First-principles data

amorphous oxide with a metal composition of In:Ga:Zn = 2:2:1, O atom (bonded to 2 In and 1 Ga; 3.80 Å from the defect) at interstitial H (charge -1; as H on metal; nearest metals Ga at 1.5 Å, Ga at 2.5 Å, In at 2.6 Å, In at 3.0 Å and In at 3.1 Å) | DFT (r2SCAN) (remark: not checked against measurements; a learned potential made the glass; usually not the lowest form at this charge; includes a lasting rearrangement of the glass; without the cell's charged background, about 0.2 eV higher per unit of positive charge; with the core hole its sign may differ) | initial-state O 1s core-level binding energy shift relative to the O average in the defect-free film: 0.28 eV | O 1s binding energy shift in the initial-state approximation, relative to the same atom without the defect: 0.00 eV
amorphous InGaZnO4 of low density (5.24 g/cm³), O atom (bonded to 2 In and 1 Ga at 1.82 to 2.18 Å), defect-free, quenched sample 4 | DFT (r2SCAN) (remark: such values missed their lab check; a learned potential made the glass; the sign means little, as η is near 1) | ¹⁷O quadrupole coupling constant (C_Q): 4.94 MHz | asymmetry parameter of the nuclear quadrupole interaction: 0.93
GaN (gallium mononitride), defect pair of a gallium-site vacancy and a hydrogen interstitial defect, net spin moment: 1 μB for charge -1, 0 μB for charge -2 | DFT (r2SCAN) (remark: from an extrapolated curve; such barriers missed their lab check, and real ones can be far lower) | classical h⁺ capture barrier (CCD curve crossing, q_initial = -2): 1.01 eV
D0a MoNi3, r²SCAN meta-GGA geometry, axes labelled b, c, a from longest to shortest | r²SCAN + Boltzmann transport with a constant relaxation time (remark: this method missed its lab check on Hall coefficients for a constant mean free path; a component's sign depends on the scattering that is assumed; so anisotropic that a polycrystal's value can lie far from the mean) | low-field Hall coefficient R0 for H ∥ a at T = 295 K: 3.09 ×10⁻¹⁰ m³/C | ordinary Hall coefficient for B ∥ b and ωcτ ≪ 1 at 295 K (RH < 0 for electrons): 1.54 ×10⁻¹⁰ m³/C | weak-field ordinary Hall constant at 295 K for a c-axis field (positive if hole-like): 0.840 ×10⁻¹⁰ m³/C | direction-averaged ordinary low-field Hall coefficient RH at 295 K (negative for electrons): 1.82 ×10⁻¹⁰ m³/C
clean RuAl(110) surface, O atom (bonded to C and Ti, and to Al of the surface; one of 2 alike) of intact adsorbed Ti(OMe)4, adsorbed at an areal density of 1.00/nm² | r²SCAN ΔSCF on r²SCAN+rVV10 geometries (remark: not checked against measurements) | core-level O 1s binding-energy shift (relative to O bonded to C and Ti in gaseous Ti(OMe)4, after adding the adsorbate-free surface's work function): -0.90 eV | initial-state part of the O 1s shift (relative to O bonded to C and Ti in gaseous Ti(OMe)4, after adding the adsorbate-free surface's work function): 1.20 eV | final-state (screening) part of the O 1s shift (relative to O bonded to C and Ti in gaseous Ti(OMe)4, after adding the adsorbate-free surface's work function): -2.10 eV
Ru(0001)-p(2×2)-O (θ = 1/4, hcp sites), surface Ru atom (bonded to O and 9 Ru, and to C of the adsorbate; 1.1 Å below the adsorbate-free surface's top heavy atom) beside intact adsorbed hexafluoroacetylacetone (enol), adsorbed at an areal density of 0.99/nm² | RPBE ΔSCF on r²SCAN+rVV10 geometries (remark: its lab check passed, but had no case like this) | binding energy Eb of the ruthenium 3d5/2 level with respect to the Fermi energy after calibration to one experimental line: 280.04 eV | Ru 3d5/2 core-level shift with respect to the substrate line: 0.05 eV
F on O's site in amorphous In-Ga-Zn oxide (In:Ga:Zn = 1:4:1), at an O site originally bonded to Ga at 1.87 Å, Ga at 2.10 Å, In at 2.18 Å, Fermi level at the conduction band minimum, against ½F2 and ½O2 | HSE06 (relaxed in HSE06) (remark: a learned potential made the glass; not checked against measurements; one site in one model) | charged-state formation energy (q = +1): -1.37 eV | charged-state formation energy (q = -1): 0.41 eV
bixbyite In2O3 in Ia-3, interstitial Ag | DD-RSH-CAM (remark: a lower state may be missing; this method missed its lab check on levels) | ZPL energy for electron capture by the +2 charge state: 2.48 eV | dFC (electron capture, initial charge state +2): 0.97 eV | average vibrational quantum for electron capture by a centre of charge +2: 60 meV | S (Huang–Rhys, lower bound) for e⁻ capture at q = +2: 16.2 | classical barrier for nonradiative electron capture in the +2 charge state: 0.60 eV | PL peak position for radiative electron capture by the +2 charge state: 1.52 eV
gas-phase reaction ZrF(NMe2)3 → ZrF(NMe2)2 + NMe2 | ωB97M(2)//PBE0-D3(BJ) (remark: not checked against measurements) | bond dissociation energy at 298 K (as an enthalpy): 371.2 kJ mol⁻¹
isolated neutral P–As diatomic system, different orbitals for different spins, lowest state found | scalar-relativistic r²SCAN | ⟨S^2⟩ at 0.2 Å separation: 2.00 | ⟨S^2⟩ at 0.25 Å separation: 6.01 | ⟨S^2⟩ at 0.3 Å separation: 2.01 | ⟨S^2⟩ at 0.35 Å separation: 2.01 | ⟨S^2⟩ at 0.4 Å separation: 2.01 | ⟨S^2⟩ at 0.45 Å separation: 2.01
adlayer of iPr-dad on Si-terminated NiSi2(111), 1.54 nm² cell, iPr-dad: 1,4-diisopropyl-1,4-diazabutadiene | RPBE//rev-vdW-DF2 (remark: not checked against measurements) | coverage-averaged adsorption energy at 0.7/nm², per adsorbate, negative when stable: -0.89 eV | coverage-averaged adsorption energy at 1.3/nm², per adsorbate, negative when stable: -0.86 eV | coverage-averaged adsorption energy at 2.0/nm², per adsorbate, negative when stable: 0.39 eV
transition state of the gas-phase silylation Ir(EtCp)(chd) + SiH4 → Ir(SiH3)(chd) + EtCpH, singlet path; EtCpH: 1-ethylcyclopentadiene, chd: 1,3-cyclohexadiene | ωB97X-D3(BJ) | length of the breaking Ir–C bond: 2.10 Å | Mayer bond order of the scissile iridium–carbon bond: 1.52 | length of the breaking H–Si bond: 2.46 Å | Mayer bond order of the scissile hydrogen–silicon bond: 0.11 | Ir-Si distance (forming bond): 2.38 Å | Ir–Si Mayer bond order (forming bond): 0.85
bare Cu(111), reaction HfCp(NMe2)3 → C11H22HfN3* + H* (by C-H scission; HfCp(NMe2)3 = (cyclopentadienyl)tris(dimethylamido)hafnium) at a full inhibitor layer of CF3COOH (bound by CF3COOH → C2O2F3* + ½ H2; 6.1 per nm²), 1.48 nm² cell, gas at 10 Pa | transition-state theory on r²SCAN+rVV10 (remark: not checked against measurements; a higher saddle may lie on the way; a surface atom is drawn up, over an unknown barrier; an unconfirmed saddle; the adsorbed precursor is ionized, so this holds only at about one per cell; the inhibitors move aside, over an unknown barrier; with estimated vibrations) | Arrhenius activation energy of the reaction from the adsorbed state at 250 °C: 2.79 eV | log10(ν / s⁻¹) of the reaction out of the adsorbed state at 250 °C: 12.7 | log10 of the first-order rate constant for reaction of the adsorbed species, in s⁻¹, at 250 °C: -14.1
amorphous oxide with a metal composition of In:Ga:Zn = 1:3:6, O atom (bonded to 3 Zn; 2.99 Å from the defect) at interstitial H (charge +1; as a hydroxyl; nearest metals Zn at 2.2 Å, Zn at 2.4 Å, Zn at 2.4 Å, Ga at 2.6 Å and Zn at 2.8 Å) | DFT (r2SCAN) (remark: not checked against measurements; a learned potential made the glass; includes a lasting rearrangement of the glass; without the cell's charged background, about 0.2 eV higher per unit of positive charge; with the core hole its sign may differ) | initial-state O 1s core-level binding energy shift relative to the O average in the defect-free film: -1.12 eV | O 1s binding energy shift in the initial-state approximation, relative to the same atom without the defect: 0.09 eV
amorphous SiO2 with 4.1 OH/nm², reaction O-H* + Mo(C6H6)2 → O-Mo(C6H6)(C6H6·H)* at a full inhibitor layer of bis(dimethylamino)dimethylsilane (bound by SiMe2(NMe2)2 + H* → SiC4H12N* + C2H7N; 2.1 per nm²), less one molecule per cell,, 1.45 nm² supercell | rev-vdW-DF2//r²SCAN+rVV10 (remark: not checked against measurements; a spectator ligand has slipped on or left its metal; one patch of a glass that a learned potential made; the reference layer relaxed to a lower form; the slab has a lower form) | activation barrier from the adsorbed state: 1.98 eV
cubic Fe (elemental iron) in Im-3m, nitrogen interstitial defect, FM, lowest-energy site, N coordinated by 6 Fe | RPBE | d_min(N-Fe): 1.77 Å | distance from N to the nearest ideal Fe lattice site: 1.43 Å
the aqueous equilibrium [MoF5(H2O)]⁻ + F⁻ ⇌ [MoF6]²⁻ + H2O | PBE0-D3(BJ)/SMD//B3LYP-D4 with no outer waters (remark: the same calculation in ωB97M-V/SMD missed its lab check; the method's mean absolute error on like measurements is 8.8 log units) | decadic logarithm of the complexation constant at 25 °C: 14.3
hexagonal strontium rhodium arsenide SrRh6As4 in P-6m2, after r2SCAN structural relaxation | r²SCAN + SOC + Boltzmann transport with a constant mean free path (remark: the same calculation in r2SCAN missed its lab check; a component's sign depends on the scattering that is assumed) | low-field Hall coefficient R0 for H ∥ a at T = 295 K: -1.25 ×10⁻¹⁰ m³/C | weak-field ordinary Hall constant at 295 K for a c-axis field (positive if hole-like): 0.702 ×10⁻¹⁰ m³/C | direction-averaged ordinary low-field Hall coefficient RH at 295 K (negative for electrons): -0.601 ×10⁻¹⁰ m³/C
the gas-phase reaction ScCl3(OMe2) → ScCl3 + Me2O | a collision-limit estimate on r²SCAN-D4//PBE0-D3(BJ) (remark: not checked against measurements) | upper bound on log10(k∞/s⁻¹) at 200 °C: 2.1 | upper bound on log10(k∞/s⁻¹) at 300 °C: 4.7 | upper bound on log10(k∞/s⁻¹) at 400 °C: 6.6
TiN in Fm-3m, Cl trapped at a vacancy of N, Cl next to 6 Ti and 12 N | DFT (r2SCAN) (remark: not checked against measurements; the small cell strains the interstitial, raising its energy) | interstitial Cl–vacancy binding energy without zero-point correction (positive = attractive): 7.02 eV | interstitial Cl–vacancy binding energy including zero-point energy (positive = attractive): 7.02 eV
Mo(110), with half a layer of O in threefold hollows (2×1), N atom (bonded to H and 2 C, and to Mo of the surface; donating an H bond to O) of intact adsorbed HNMe2, coverage 0.89 per nm² | r²SCAN ΔSCF on r²SCAN+rVV10 geometries (remark: its lab check passed, but had no case like this) | binding energy Eb of the nitrogen 1s level with respect to the Fermi energy after calibration to one experimental line: 399.94 eV
W(NtBu)2(NMe2)2 adsorbed on β-Si3N4(0001) with 6.0 NH2 and 6.0 NH per nm², coverage 0.67 per nm², intact | ωB97M-V//r²SCAN+rVV10 (remark: not checked against measurements) | electronic adsorption energy ΔE_ads, exothermic negative: -0.90 eV
amorphous In-Ga-Zn oxide (In:Ga:Zn = 2:1:1), O atom (neighbours Zn at 2.03 Å (which has 4 O), Zn at 2.03 Å (4 O), In at 2.13 Å (6 O), In at 2.25 Å (6 O)), defect-free, quenched sample 4, 1 eV broadening, energy scale calibrated to ZnO's measured peak | r²SCAN with half a core hole (remark: such values missed their lab check; a learned potential made the glass) | O K-edge onset energy (σ = 0.25 Mb): 531.69 eV | O K-edge XAS intensity-weighted average energy (IWAE, 528–548 eV): 538.39 eV | position of the 1st of 3 absorption peaks at the O K edge: 533.3 eV | energy of the 2nd of 3 peaks in the O K-edge XANES: 537.2 eV | position of the 3rd of 3 oxygen K-edge X-ray absorption peaks: 546.7 eV
amorphous ternary oxide containing indium and gallium in a mole ratio of 1 to 2, O atom (bonded to 1 In and 2 Ga; 3.22 Å from the defect) (the higher in coupling of 2 such) at an O vacancy holding one H (charge +1; as H on metal; the missing O was bonded to 1 In and 2 Ga; nearest metals Ga at 1.9 Å, Ga at 2.0 Å, In at 2.3 Å, In at 3.3 Å and Ga at 3.5 Å) | LAK on r²SCAN geometries (remark: such values missed their lab check; a learned potential made the glass) | ¹⁷O quadrupole coupling constant (C_Q): 4.35 MHz
ClF3 adsorbed on bare α-Al2O3(0001), coverage 0.73 per nm², reacted: split into F2Cl (on Al) and F (on Al), 1 Cl-F bond opened | ωB97M-V//r²SCAN+rVV10 (remark: not checked against measurements; other products may be lower) | adsorption energy with surface reaction, referenced to the gas-phase molecule (exothermic negative): -3.64 eV
the gas-phase dissociative electron attachment e⁻ + Ir(CO)(N2) → Ir(N2)⁻ + CO | ωB97M-V//ωB97X-D3(BJ) (remark: not checked against measurements; unsure, as CCSD(T) disagrees; a ground state's spin is unsure) | thermodynamic threshold energy at 0 K: 1.99 eV
polar orthorhombic HfO2 (space group 29) with cation-site Pb at 3.12% and compensating O vacancies on 1.56% of the O sublattice, relaxed lattice parameters and positions (zero stress), one Hf31PbO63 SQS, no configurational averaging | DFT (PBEsol) (remark: not checked against measurements) | VRH bulk modulus: 205 GPa | G_VRH: 106 GPa
amorphous oxide with a metal composition of In:Ga:Zn = 1:3:2, Zn atom (bonded to 4 O at 1.94 to 2.17 Å), quenched, defect-free, sample ID 2 | HSE06 on r²SCAN geometries (remark: such values missed their lab check; a learned potential made the glass) | ⁶⁷Zn quadrupolar coupling constant C_Q: 32.8 MHz
dissociative attachment process e + NiI2 → I⁻ + NiI in the gas phase | B2GP-PLYP-D3(BJ)//ωB97X-D3(BJ) (remark: not checked against measurements) | thermodynamic threshold energy at 0 K: -1.05 eV
amorphous In-Ga-Zn oxide (In:Ga:Zn = 10:1:1), O atom (bonded to 2 In and 1 Ga at 1.85 to 2.18 Å), defect-free, quenched sample 2 | r²SCAN with semicore states (remark: such values missed their lab check; a learned potential made the glass) | ¹⁷O quadrupole coupling constant (C_Q): 2.63 MHz
amorphous HfOF2 (a-HfOF2), reaction Hf(CH3)3* + F* + CH4(g) → Hf(CH3)4* + HF(g) at a top Hf atom (originally bonded to 6 F), 1.39 nm² surface cell | rev-vdW-DF2//r²SCAN+rVV10 (remark: not checked against measurements; one site of one small amorphous model) | ligand uptake energy (negative = exothermic): 2.59 eV
NbCl5·(CH3)3CNH2 adduct preceding gas-phase protolysis to Nb((CH3)3CNH)Cl4 and HCl, singlet spin state | ωB97X-D3(BJ) | H-Cl bond distance (bond that forms during the reaction): 2.73 Å | Mayer bond order of the new H–Cl bond made by the reaction: 0.00